Calculations on the (10-10) surface of Cs2BiF6 (P-3m1) (5.6 Å film) with DFT-HSE06 yield a computed bandgap energy of 0.00 eV.
Calculations on Al6NbTi5 (Immm) with HSEsol yield a computed bandgap energy of 0.00 eV.
With DFT-HSE06, we obtain for the (110) surface of Ca2Mg3La (P4/mmm) (11.0 Å film) a computed bandgap energy of 0.00 eV.
Calculations on Zn2HgMgTe2Se2 (P1) with DFT-HSE06 yield a computed bandgap energy of 1.69 eV.
Calculations on MoW2Ta (P4mm) with DFT-PBEsol yield a computed bandgap energy of 0.00 eV.
With HISS, we obtain for the Cd4MgO5(110) surface (I4/mmm) (thickness t = 4.6 Å) a computed bandgap energy of 2.08 eV.
With HSEsol, we obtain for Ga3InCu (P21/m) a computed bandgap energy of 0.00 eV.
Calculations on the Al2TaTi3C2(11-20) surface (P3m1) (thickness t = 7.6 Å) with SG4 yield a computed bandgap energy of 0.00 eV.
Calculations on the Y3Te2Se(001) surface (I4/mmm) (thickness t = 9.1 Å) with DFT-HSE06 yield a computed bandgap energy of 0.00 eV.
With DFT (LDA), we obtain for LaAgO2 (R-3m) a computed bandgap energy of 2.80 eV.
Calculations on the orthorhombic SnZnN2(010) surface (Pna21) (thickness t = 10.1 Å) with DFT-HSE06 yield a computed bandgap energy of 1.42 eV.
With HISS, we obtain for the BiRh6Mg5(010) surface (Cmmm) (thickness t = 13.2 Å) a computed bandgap energy of 0.00 eV.
With HISS+SOC, we obtain for the SnGeTe2(100) surface (Fdd2) (thickness t = 10.8 Å) a computed bandgap energy of 0.46 eV.
Calculations on the IrRb4O4(010) surface (C2/m) (thickness t = 6.5 Å) with DFT-r2SCAN (remark: doubtful: two programs disagree under PBEsol) yield a computed bandgap energy of 0.93 eV.
With HSE12s, we obtain for Ag2AuSn (Cmcm) a computed bandgap energy of 0.00 eV.
With PBEsol+SOC, we obtain for the (0001) surface of Fe2Co2Al (R-3m) (4.1 Å film) a computed bandgap energy of 0.00 eV.
Calculations on an isolated sheet of ZrSe2I2 (C2/m) (layer count 3) with HSE03+SOC yield a computed bandgap energy of 1.72 eV.
Calculations on the (11-20) surface of In2Ga2BAs5 (R3m) (4.0 Å film) with DFT-r2SCAN yield a computed bandgap energy of 1.82 eV.
Calculations on the (100) surface of YInV2O8 (I-4m2) (10.5 Å film) with HISS yield a computed bandgap energy of 4.98 eV.
With PBEsol+DMFT, we obtain for RuOsTa6 (P4/mmm) a computed bandgap energy of 0.00 eV.
With DFT-HSE06, we obtain for the AuNiBa6(10-10) surface (P-31c) (thickness t = 13.3 Å) a computed bandgap energy of 0.00 eV.
With HSE12s, we obtain for the CaBa(100) surface (P4/nmm) (thickness t = 11.7 Å) a computed bandgap energy of 0.00 eV.
With DFT-HSE06, we obtain for the PtMgAs(110) surface (F-43m) (thickness t = 10.7 Å) a computed bandgap energy of 0.00 eV.
Calculations on the Ni3V(100) surface (Pmmn) (thickness t = 8.1 Å) with DFT-HSE06 yield a computed bandgap energy of 0.00 eV.